| Compound | Symmetry | Case | Functional | Remark | Result |
|---|---|---|---|---|---|
| ZnAu2AlBa | No. 119 | on the lattice of BaMgAu2Zn | r²SCAN | - | density of states within about 0.2 eV of the Fermi level 0.466 states/eV per atom; Drude plasma energy (mean over directions) 5.129 eV; Drude plasma energy (in the basal plane) 5.815 eV; Drude plasma energy (along c) 3.358 eV; resistivity times mean free path, ρλ (mean over directions) 15.08 10⁻¹⁶ Ω m²; resistivity times mean free path, ρλ (in the basal plane) 12.02 10⁻¹⁶ Ω m² |
| HfTe2 (hafnium ditelluride) | No. 166 | - | HSE06+D3(BJ) | - | volume 29.2 Å³/atom |
| BiKSe2 | No. 160 | at 4.5 GPa | PBEsol | without LO-TO splitting | top optical phonon 179 cm-1 |
| ZnCo2V | No. 123 | - | SCAN | - | density of states within about 0.2 eV of the Fermi level 1.030 states/eV per atom; mean Fermi velocity 1.891 10⁵ m/s |
| Ti3C2N | No. 164 | +1.6% uniaxial strain along [1-100] | LDA | - | density of states within about 0.2 eV of the Fermi level 0.242 states/eV per atom |
| Zr2AuCd | P4mm | - | r²SCAN | - | resistivity from phonons at 300 K (in the basal plane) 16.32 μΩ cm; resistivity from phonons at 300 K (along c) 58.24 μΩ cm; electron-phonon coupling constant λ 0.215; electrons' mean free path at 300 K 11.46 nm |
| Ge7C | Amm2 | - | HSE06 | - | energy of formation 0.36 eV/atom |
| PbNb10Si | No. 12 | - | r²SCAN | - | volume 18.1 Å³/atom |